DFT results

r²SCAN on HSE06 geometries gives a complex of an interstitial H atom and a Mg-for-Ga substitution in beta-gallia (space group C2/m) (+1 charge state, spin-1/2, at the Ga site with 6 O neighbors at an average distance of 2.00 Å, near-C1 symmetry) a net spin on all the Ga atoms of -0.02 electrons, a net spin on all the H atoms of 0.00 electrons, a net spin on all the Mg atoms of 0.00 electrons and a net spin on all the O atoms of 1.02 electrons. r²SCAN on HSE06 geometries gives a complex of an interstitial H atom and a Ga vacancy in IGZO (space group P2/m) (Ga/Zn row ordering, -1 charge state, spin-1/2, near-C1 symmetry) (remark: this charge is never the stable one) a net spin on all the Ga atoms of -0.01 electrons, a net spin on all the H atoms of 0.00 electrons, a net spin on all the In atoms of 0.00 electrons, a net spin on all the O atoms of 0.95 electrons and a net spin on all the Zn atoms of 0.06 electrons. DD-PBE0 on HSE06 geometries gives a Pt-for-Ga substitution in gallium(III) nitride (0 charge state, S = 3/2, near-C3v symmetry) a net spin on all the Ga atoms of 0.12 electrons, a net spin on all the N atoms of 1.35 electrons and a net spin on all the Pt atoms of 1.53 electrons.